With r2SCAN with HSE06 band edges, we obtain for W on CdZnTe2(001) (remark: this method failed a lab check: a barrier's change between two contacts on one III–V crystal; this method failed a lab check: a barrier's change between two nitrides or other such compounds on Si or Ge) a Schottky barrier height for electrons of 1.00 eV and a Schottky barrier height for holes of 0.47 eV. Calculations on the Mo(100)/1L Bi$_2$Se$_3$ junction with r2SCAN+rVV10 with HSE06 band edges (remark: the sheet didn't stay whole; this method failed a lab check: a barrier's change between two contacts, against spectra) yield a Schottky barrier height for electrons of -0.576 eV.